Formula & Space group & Case & Functional & Remark & A$_{iso}$(¹¹⁵In) [MHz] & Anisotropic ¹¹⁵In hyperfine interaction constant b (A∥ = a + 2b) [MHz] \\
\hline
InGaZnO4 & P2/m & Zn on Ga's site next to a vacancy of O, Ga and Zn ordered in rows, charge 0, spin 1/2, on the O site with 2 Ga and 2 Zn at a mean 1.99 Å, about Cs symmetry, nucleus: In with 6 O at 2.16 to 2.21 Å, 4.86 Å from the atom with the most spin, mean of 2 alike & PBEsol on HSE06 geometries & this charge is never the stable one; the isotropic part lacks core polarization & 90.5 & 0.74 \\